At the PBEsol level, the band of the Si-Si stretch of SiH2 bonded to two Si (mixed with the Si-Si stretch of SiH3 bonded to Si; motion of the slab's own bonds; one mode per cell) at the reacting site after the step Si2H6(g) → Si2H5* + H* (at the two atoms of one dimer (bare Si and bare Si)) on Si(001)-2×1 with all other surface sites capped by H (simulation cell of 2.4 nm²) (remark: the product may have lower forms) shows an average bond length for the stretching mode of 2.352 Å. According to r2SCAN+rVV10, an O atom (bonded to 2 O) of intact adsorbed O3 on NiSi(010) (clean surface, Pnma indexing, b = shortest axis) (adsorbate coverage of 0.89 per nm²) (remark: the thin slab distorts; the surface is metastable, as it has a lower form; at best metastable, as a reacted form is lower) has a length of the shortest oxygen–oxygen bond of 1.45 Å, a maximum bond distance r_max(O–O) of 1.47 Å and a Δz above the uppermost heavy atom of the adsorbate-free surface of 1.8 Å. According to transition-state theory with Eckart tunneling on PW6B95-D3(BJ)//ωB97X-D3(BJ), the gas-phase reaction Hf(CH3)2Cp2 + Si(NH2)4 → Hf(NHSi(NH2)3)(CH3)Cp2 + CH4 (second reactant: a molecular model of an amino group; surface modeled: silicon nitride) (remark: not checked against measurements) has a log10 of the bimolecular rate constant in cm³/(molecule·s) at 100 °C (high-pressure limit) of -24.1, a log10 of the bimolecular rate constant in cm³/(molecule·s) at 200 °C (high-pressure limit) of -22.6, a log10 of the bimolecular rate constant in cm³/(molecule·s) at 300 °C (high-pressure limit) of -21.7 and a log10 of the bimolecular rate constant in cm³/(molecule·s) at 400 °C (high-pressure limit) of -20.9. At the HSE06 (partly with r2SCAN force constants) + T-matrix and Boltzmann transport level, Be on Si's site in β-Si3N4 [P63/m] (charge -2, no free-carrier scattering, 1e20 defects/cm³, averaged over directions) (remark: the same calculation in r2SCAN missed its lab check on dopants that give free carriers; the defect's scattering is probably a little low; the change in the bonds probably reaches beyond the atoms calculated; this method makes the pure crystal's conductivity far too high) shows an extra thermal resistivity at T = 300 K of 1.4 m K/kW. At the r2SCAN level, an O atom (bonded to 2 In and 1 Ga at 1.82 to 2.16 Å) in amorphous In-Ga oxide (In:Ga = 1:1) (defect-free, quenched sample 4) (remark: such values missed their lab check; a learned potential made the glass) shows a ¹⁷O quadrupolar coupling constant C_Q of 5.51 MHz and an EFG tensor asymmetry of 0.25. At the DD-r2SCAN level, an Au dopant on a Si site in α-quartz silicon(IV) oxide [P3_221] (total spin moment of 2 μB in the +1 charge state and 1 μB in the 0 charge state) (remark: such barriers missed their lab check, and real ones can be far lower) shows a Marcus-theory energy barrier to hole capture, initial charge 0 of 0.21 eV. According to r2SCAN, the (111)[1-10] symmetric tilt grain boundary in rutile SnO2 (remark: not checked against measurements) has a grain-boundary energy, γGB of 1.023 J/m^2 and a volume expansion per unit grain boundary area of -0.01 Å. According to harmonic transition-state theory on RPBE//rev-vdW-DF2, the reaction Al(CH3CH(CH2)CH3)(Me-amd)* → Al(Me-amd)* + CH3CH(CH2)CH3* on Al-terminated θ-CuAl2(001) (Me-amd: N,N'-dimethylacetamidinate) has a lg(k_fwd/s⁻¹) at 200 °C of 4.1, a lg(k_fwd/s⁻¹) at 300 °C of 5.6, a lg(k_fwd/s⁻¹) at 400 °C of 6.6 and a log10 of the backward rate constant in site⁻¹ s⁻¹ at 300 °C and unit coverages of 7.2. According to ωB97M-V//ωB97X-D3(BJ), CF2CCl⁺ formation from gaseous C2F3Cl⁺ by neutral loss of F (parent molecule: chlorotrifluoroethylene) (remark: not checked against measurements; a ground state's spin is unsure) has a dissociation energy at 0 K of 4.91 eV. According to PBE0-D3(BJ)//ωB97X-D3(BJ), the reaction of SiH2I2 with SiH4 to form SiH3SiHI2 and H2 in the gas phase (remark: not checked against measurements) has a ΔHr(T = 298 K) of -4.6 kJ mol⁻¹. At the r2SCAN level, an In atom (with a share of the trapped electrons; neighbours O at 2.17 and 2.22 Å; nearest metal Zn at 3.21 Å; 3.54 Å from the defect) at interstitial H (charge -1; as a hydroxyl; nearest metals Ga at 2.4 Å, Ga at 2.5 Å, Zn at 2.5 Å, Zn at 3.2 Å and In at 3.4 Å) in amorphous InGaZnO4 of low density (4.75 g/cm³) (remark: a learned potential made the glass; metals trap two of the electrons, and in HSE06 such forms are almost never as stable as charge +1; includes a lasting rearrangement of the glass) shows a number of s electrons gained within the atom's sphere on introducing the defect of 0.37. At the ωB97X-D3(BJ) level, gaseous PO2⁻ (singlet, anion of: phosphorus dioxide) shows a r(P-O) (center to ligand) of 1.500 Å and an O–P–O valence angle of 119 °. According to rev-vdW-DF2//r2SCAN+rVV10, an inhibitor layer of 1-octanethiol (bound by OctSH → C8H17S* + ½ H2) on pristine Mo(110) (supercell area of 1.54 nm²) (remark: r2SCAN+rVV10 missed its lab check on layers' densities and losses) has an incremental reaction energy per molecule from 0 to 0.7 molecules per nm² of -3.21 eV, an incremental reaction energy per molecule from 0.7 to 1.3 molecules per nm² of -3.27 eV, an incremental reaction energy per molecule from 1.3 to 2 molecules per nm² of -2.88 eV, an incremental reaction energy per molecule from 2 to 2.6 molecules per nm² of -2.63 eV, an incremental reaction energy per molecule from 2.6 to 3.3 molecules per nm² of -2.74 eV and an incremental reaction energy per molecule from 3.3 to 3.9 molecules per nm² of -3.29 eV. At the PBEsol (partly with r2SCAN force constants) + T-matrix and Boltzmann transport level, a Hf dopant on a Ga site in beta-gallia [C2/m] (octahedral Ga position, defect charge +1, N_defect = 1 x 10^20 cm^-3, carrier scattering of phonons omitted) (remark: the same calculation in r2SCAN missed its lab check on dopants that give free carriers; the defect's scattering is probably a little low) shows an average phonon-defect relaxation rate 1/τ at 1.5 THz, force-constant change only of 0.66 ns⁻¹, an average phonon-defect relaxation rate 1/τ at 2 THz, force-constant change only of 3.7 ns⁻¹, an average phonon-defect relaxation rate 1/τ at 3 THz, force-constant change only of 44 ns⁻¹, an average phonon-defect relaxation rate 1/τ at 4 THz, force-constant change only of 52 ns⁻¹ and an average phonon-defect relaxation rate 1/τ at 6 THz, force-constant change only of 33 ns⁻¹. According to HSE06 on r2SCAN geometries, a Zn atom (bonded to 4 O; 3.75 Å from the defect) at an O vacancy holding two H (charge +2; as one H on metal and a hydroxyl; the missing O was bonded to 1 In and 3 Zn; nearest metals Zn at 2.0 Å, Zn at 2.3 Å, Zn at 2.4 Å, In at 2.4 Å and Zn at 3.2 Å) in amorphous In-Zn-O with In:Zn = 1:3 (remark: such values missed their lab check; a learned potential made the glass) has a nuclear quadrupole coupling constant C_Q of ⁶⁷Zn of -17.9 MHz. According to r2SCAN+rVV10//rev-vdW-DF2, the dissociation step C2H4(a) → 2 CH2(a) on IrSi(011) with an outermost Si layer (cell edges b < a < c) (remark: the same calculation in rev-vdW-DF2 missed its lab check) has an activation energy (Ea) relative to the adsorbed reactant state of 1.63 eV and an energy of the activated complex relative to the reactant in the gas phase of 0.19 eV. According to DD-PBE0 on HSE06 geometries, Ti at an interstitial site in alpha-gallium mononitride (charge +2, spin 1, about C3v symmetry, nucleus: Ga with 4 N at 1.93 to 2.00 Å, 3.94 Å from the atom with the most spin, mean of 3 alike) has a ⁶⁹Ga quadrupole coupling constant of 15.4 MHz and an integrated spin magnetization in the atom's Voronoi volume of 0.001 electrons. At the r2SCAN+rVV10 level, the reaction Si-O + H2O → Si-OH + H-O of one molecule with one Si-O bond in amorphous silicon oxyfluoride (SiOF) whose F atomic fraction is 7% (represented by Si36F8O68) (scission of a representative 1.62 Å bond, with 4 O around the attacked silicon and 2 Si subtending 150° at the leaving oxygen) (remark: this method missed its lab check on reaction energies; the glass is a bond-switching model) shows a product-state energy with the free molecule plus empty glass as the zero of energy (negative = more stable) of 0.29 eV. At the transition-state theory on rev-vdW-DF2//r2SCAN+rVV10 level, the reaction HfCl4 → HfCl3* + Cl* at a full inhibitor layer of bis(dimethylamino)dimethylsilane (bound by SiMe2(NMe2)2 → SiC4H12N* + C2H6N*; 1.1 per nm²) on clean TiN(100) (surface cell area 1.78 nm², p = 10 Pa) (remark: not checked against measurements; includes a rearrangement of the surface; its electronic state is in doubt; other bonds change too; the product can fall back, so it assumes a further step that takes 1 s; with estimated vibrations) shows a log10 of the net turnover frequency in s⁻¹ at 150 °C, neglecting competing reactions of -4.1, a log10 of the net turnover frequency in s⁻¹ at 250 °C, neglecting competing reactions of -3.1 and a log10 of the net turnover frequency in s⁻¹ at 350 °C, neglecting competing reactions of -2.4. According to HISS, an Au dopant on a Ga site in cubic gallium monophosphide (total spin moment of 2 μB in the 0 charge state and 1 μB in the -1 charge state) (remark: the spin is unsure) has an offset ΔQ of the potential energy curve minima for charge states 0 and -1 of 2.41 amu^½ Å and a largest shift in atomic position between the relaxed 0 and -1 charge states of 0.11 Å. According to harmonic transition-state theory on optB88-vdW//rev-vdW-DF2, the reaction Ni(acac)* → Ni(CH3C(O)CHC(CH2)O)* + H* on Ni(111) (acac: acetylacetonate) (remark: the same calculation in rev-vdW-DF2 missed its lab check on barriers) has a lg(k_fwd/s⁻¹) at 200 °C of 7.3, a lg(k_fwd/s⁻¹) at 300 °C of 8.1, a lg(k_fwd/s⁻¹) at 400 °C of 8.7 and a log10 of the backward rate constant in site⁻¹ s⁻¹ at 300 °C and unit coverages of 6.7. At the B2GP-PLYP-D3(BJ)//ωB97X-D3(BJ) level, the electron-induced dipolar dissociation of gaseous SnHCl2 into Cl⁻ and rearranged SnHCl⁺ (remark: not checked against measurements) shows a thermodynamic threshold (T = 0 K) of 7.34 eV. According to DD-PBE0 on r2SCAN geometries, an extra Cu atom in fluorosilicate glass (SiOF) with 7% F (charge state q = +1, arithmetic mean over cells) (remark: not checked against measurements; the glass is a bond-switching model) has a barrier for 10 Å migration out of its deepest site of 0.53 eV. According to scalar-relativistic r2SCAN, the He–Hg pair (neutral atoms, isolated) (most stable electronic state found, E = 0 for the dissociated atoms) (remark: not checked against measurements) has a V(r = 0.1 Å) of 9736.5 eV, a V(r = 0.125 Å) of 6631.0 eV, a V(r = 0.15 Å) of 4715.9 eV, a V(r = 0.2 Å) of 2616.6 eV, a V(r = 0.25 Å) of 1610.3 eV and a V(r = 0.3 Å) of 1066.1 eV.